Relaxed structures from a DFT study of these cases:
- the etch step (*Ge)(*Si)SiF2 + F(g) → (*Ge)SiF3 + *Si• (F• breaking the Si-Si back bond; once the site has reacted with 1 F2; Ge in place of one of the site's Si neighbours) on Si(100)-(2×1), with one F on each dimer atom
- the etch step F(g) → F (on its neighbour Si), with the surface's Si-Si parted (the first reaction of F• near the Si-Si back bond of (*Ge)(*Si)SiF2; once the site has reacted with 1 F2; Ge in place of one of the site's Si neighbours) on Si(100)-(2×1), with one F on each dimer atom

They can include metastable forms and reference structures, such as a clean host or a free molecule. Learned potentials proposed many of the starting structures, and made any amorphous part.

A slab (F11GeH16Si55, net moment 1 μB), relaxed in r2SCAN+rVV10 with the first 32 atoms held:
83
Lattice="10.8715 0 0 0 10.8715 0 0 0 25" pbc="T T F"
H 0.806 0.806 6.004
H 6.24 0.804 6
H 1.912 1.912 6.004
H 7.35 1.914 6
H 3.523 3.523 6.004
H 8.957 3.522 6
H 4.63 4.63 6.004
H 10.068 4.632 6
H 0.804 6.24 6
H 6.241 6.241 6.004
H 1.914 7.35 6
H 7.348 7.348 6.004
H 3.522 8.957 6
H 8.959 8.959 6.004
H 4.632 10.068 6
H 10.066 10.066 6.004
Si 0 0 6.927
Si 5.436 0 6.927
Si 2.718 2.718 6.927
Si 8.154 2.718 6.927
Si 0 5.436 6.927
Si 5.436 5.436 6.927
Si 2.718 8.154 6.927
Si 8.154 8.154 6.927
Si 4.077 1.359 8.286
Si 9.513 1.359 8.286
Si 1.359 4.077 8.286
Si 6.795 4.077 8.286
Si 4.077 6.795 8.286
Si 9.513 6.795 8.286
Si 1.359 9.513 8.286
Si 6.795 9.513 8.286
Si 8.135 0.016 9.643
Si -0.001 2.731 9.646
Si 5.456 2.69 9.64
Si 8.17 5.418 9.631
Si 2.694 5.454 9.644
Si 0.017 8.131 9.642
Si 5.417 8.165 9.64
Si 2.725 0.009 9.656
Si 4.089 4.081 10.922
Si 6.801 6.79 10.931
Si 9.517 9.514 10.932
Si 1.385 1.411 11.001
Si 9.511 4.07 11.031
Si 4.062 9.504 11.039
Si 6.785 1.345 11.068
Si 1.343 6.782 11.069
Si 2.79 2.78 12.349
Si 5.444 5.412 12.254
Si 8.145 8.158 12.264
Si 0.011 10.868 12.264
Si 8.172 2.711 12.422
Si 10.817 5.435 12.442
Si 2.71 8.147 12.437
Si 5.418 10.835 12.443
Si 4.185 6.778 13.635
Si 9.514 1.251 13.711
Si 4.023 1.356 13.745
Si 6.789 4.131 13.692
Si 9.432 6.849 13.736
Si 6.815 9.428 13.737
Si 1.296 9.536 13.727
Ge 1.341 4.031 13.805
Si 2.197 0.455 14.944
Si 0.43 2.108 14.932
Si 7.64 5.932 14.95
Si 5.91 7.62 14.949
Si 10.347 8.655 14.929
Si 8.619 10.335 14.933
Si 5.439 2.74 14.995
F 2.144 6.741 15.74
Si 1.567 5.265 15.82
F 6.399 1.812 15.866
F 4.593 3.635 16.004
F 0.041 5.448 16.2
F 0.069 2.498 16.445
F 5.502 8.023 16.441
F 2.592 0.085 16.45
F 7.994 5.521 16.453
F 10.703 8.328 16.455
F 8.306 10.686 16.46
F 2.279 4.538 17.009

A slab (F11GeH16Si55, net moment 1 μB), relaxed in r2SCAN+rVV10 with the first 32 atoms held:
83
Lattice="10.8715 0 0 0 10.8715 0 0 0 25" pbc="T T F"
H 0.806 0.806 6.004
H 6.24 0.804 6
H 1.912 1.912 6.004
H 7.35 1.914 6
H 3.523 3.523 6.004
H 8.958 3.522 6
H 4.63 4.63 6.004
H 10.068 4.632 6
H 0.804 6.24 6
H 6.241 6.241 6.004
H 7.348 7.348 6.004
H 1.914 7.35 6
H 3.522 8.958 6
H 8.959 8.959 6.004
H 4.632 10.068 6
H 10.066 10.066 6.004
Si 0 0 6.927
Si 5.436 0 6.927
Si 2.718 2.718 6.927
Si 8.154 2.718 6.927
Si 0 5.436 6.927
Si 5.436 5.436 6.927
Si 2.718 8.154 6.927
Si 8.154 8.154 6.927
Si 4.077 1.359 8.286
Si 9.513 1.359 8.286
Si 1.359 4.077 8.286
Si 6.795 4.077 8.286
Si 4.077 6.795 8.286
Si 9.513 6.795 8.286
Si 1.359 9.513 8.286
Si 6.795 9.513 8.286
Si 8.135 0.017 9.643
Si -0.001 2.732 9.646
Si 5.456 2.69 9.64
Si 8.17 5.418 9.631
Si 2.694 5.454 9.644
Si 0.018 8.132 9.641
Si 5.417 8.165 9.639
Si 2.724 0.009 9.656
Si 4.089 4.081 10.922
Si 6.802 6.791 10.931
Si 9.518 9.514 10.931
Si 1.386 1.411 11
Si 9.512 4.07 11.031
Si 4.063 9.506 11.039
Si 6.785 1.346 11.068
Si 1.343 6.782 11.069
Si 2.791 2.78 12.348
Si 5.444 5.411 12.255
Si 8.146 8.159 12.263
Si 0.011 10.868 12.263
Si 8.174 2.711 12.421
Si 10.818 5.436 12.442
Si 2.709 8.149 12.436
Si 5.418 10.836 12.443
Si 4.186 6.781 13.633
Si 9.514 1.25 13.709
Si 4.023 1.358 13.746
Si 6.791 4.131 13.69
Si 9.432 6.85 13.735
Si 6.815 9.428 13.736
Si 1.296 9.537 13.728
Ge 1.342 4.032 13.804
Si 2.196 0.456 14.945
Si 0.429 2.108 14.93
Si 7.641 5.931 14.948
Si 5.911 7.619 14.949
Si 10.348 8.655 14.929
Si 8.619 10.335 14.933
Si 5.435 2.747 14.995
Si 1.574 5.253 15.827
F 2.18 6.718 15.764
F 6.387 1.826 15.88
F 4.584 3.655 15.989
F 0.049 5.46 16.196
F 0.063 2.5 16.442
F 5.504 8.022 16.442
F 2.591 0.086 16.45
F 7.996 5.52 16.451
F 10.708 8.326 16.453
F 8.304 10.689 16.458
F 2.262 4.501 17.015

A slab (F11GeH16Si55, net moment 1 μB), relaxed in r2SCAN+rVV10 with the first 32 atoms held:
83
Lattice="10.8715 0 0 0 10.8715 0 0 0 25" pbc="T T F"
H 0.806 0.806 6.004
H 6.24 0.804 6
H 1.912 1.912 6.004
H 7.35 1.914 6
H 3.523 3.523 6.004
H 8.957 3.522 6
H 4.63 4.63 6.004
H 10.068 4.632 6
H 0.804 6.24 6
H 6.241 6.241 6.004
H 1.914 7.35 6
H 7.348 7.348 6.004
H 3.522 8.957 6
H 8.959 8.959 6.004
H 4.632 10.068 6
H 10.066 10.066 6.004
Si 0 0 6.927
Si 5.436 0 6.927
Si 2.718 2.718 6.927
Si 8.154 2.718 6.927
Si 0 5.436 6.927
Si 5.436 5.436 6.927
Si 2.718 8.154 6.927
Si 8.154 8.154 6.927
Si 4.077 1.359 8.286
Si 9.513 1.359 8.286
Si 1.359 4.077 8.286
Si 6.795 4.077 8.286
Si 4.077 6.795 8.286
Si 9.513 6.795 8.286
Si 1.359 9.513 8.286
Si 6.795 9.513 8.286
Si 2.724 0.011 9.641
Si 8.134 0.018 9.645
Si 5.453 2.693 9.639
Si 8.18 5.416 9.641
Si 2.692 5.455 9.646
Si 0.016 8.129 9.64
Si 5.423 8.155 9.639
Si 10.864 2.736 9.652
Si 4.075 4.071 10.925
Si 6.798 6.774 10.942
Si 9.51 9.503 10.93
Si 1.375 1.394 10.984
Si 4.065 9.513 11.013
Si 6.787 1.358 11.067
Si 9.528 4.083 11.065
Si 1.341 6.784 11.071
Si 2.771 2.752 12.333
Si 5.419 5.405 12.264
Si 8.147 8.146 12.269
Si 10.87 10.864 12.254
Si 8.153 2.736 12.437
Si 2.693 8.187 12.406
Si 5.421 10.827 12.419
Si 10.858 5.443 12.493
Si 4.194 6.858 13.58
Si 4.006 1.322 13.714
Si 9.525 1.276 13.687
Si 6.744 4.134 13.735
Si 1.277 9.541 13.729
Si 6.834 9.453 13.723
Ge 1.404 4.021 13.848
Si 9.435 6.849 13.758
Si 5.91 7.666 14.93
Si 10.325 8.675 14.938
Si 8.63 10.369 14.915
Si 2.188 0.45 14.951
Si 0.423 2.113 14.951
Si 5.474 2.608 14.994
Si 7.619 5.95 14.958
F 6.544 1.612 15.64
Si 2.203 5.121 15.815
F 1.272 6.395 15.935
F 3.673 5.648 16.071
F 4.686 3.251 16.215
F 2.61 0.065 16.445
F 10.805 2.424 16.441
F 5.475 8.066 16.415
F 8.004 5.552 16.461
F 10.621 8.44 16.491
F 8.341 10.682 16.455
F 1.907 4.172 17.031
